Computed values

RuFe4 (Fmmm)
functional: GGA-PBEsol
heat of formation: 0.14 eV per atom

WC-type NbN
functional: r2SCAN meta-GGA
heat of formation: -1.33 eV per atom
experimental value: NbN (phase not stated): formation enthalpy = -56.2 kcal/mol, or -1.22 eV/atom (298 K)